DFT results

Q: What does r2SCAN+rVV10 give for sulvanite-type TaCu3Se4?
A: The magnetic moment per atom is 0.00 μB per atom.

Task: estimate the r2SCAN result for orthorhombic NbTe5 [Cmcm].
Answer: magnetic moment per atom 0.00 μB per atom

Q: What does r2SCAN give for tetragonal Pt7YSb2 [I4/mmm]?
A: The magnetic moment per atom is 0.00 μB per atom.

Q: What does r2SCAN give for T′-phase CuLa2O4?
A: The magnetic moment per atom is 0.00 μB per atom.

Q: What does r2SCAN+rVV10 give for BeCdSi2P4 [I-4]?
A: The magnetic moment per atom is 0.00 μB per atom.

Q: What does r2SCAN give for tetragonal CoHf5Sb2 [I4/mcm]?
A: The magnetic moment per atom is 0.27 μB per atom.

Task: estimate the r2SCAN result for tetragonal AgHoTe2 [P-421m] (remark: 4f moments left out).
Answer: magnetic moment per atom 0.00 μB per atom

Q: What does r2SCAN give for rhombohedral Sc5SeS4 [R-3m]?
A: The magnetic moment per atom is 0.00 μB per atom.

Q: What does optB86b-vdW give for LiHgAsO4 [Pnma]?
A: The magnetic moment per atom is 0.00 μB per atom.

Q: What does r2SCAN give for tetragonal SnNb3 [P42/n]?
A: The magnetic moment per atom is 0.00 μB per atom.

Q: What does r2SCAN give for orthorhombic Sn2ZnO5 [Cmcm]?
A: The magnetic moment per atom is 0.00 μB per atom.

Q: What does revTPSS give for orthorhombic AlTa3C [Cmcm]?
A: The magnetic moment per atom is 0.00 μB per atom.